First-principles data

[r2SCAN+rVV10] a single Na adatom on Ge(100)-(2×1), with one H on each dimer atom (remark: may depend on the cell and k-mesh): shortest distance to an H atom at the transition state of the lowest-barrier hop = 2.92 angstrom, height h at the TS of the most favorable hop, above the top atom of the clean surface = -0.60 angstrom, Bader charge at the saddle point of the lowest-barrier hop = 0.89 e, abs(m_s) of the adatom from Hirshfeld partitioning, saddle point of the lowest-barrier hop = 0.00 μB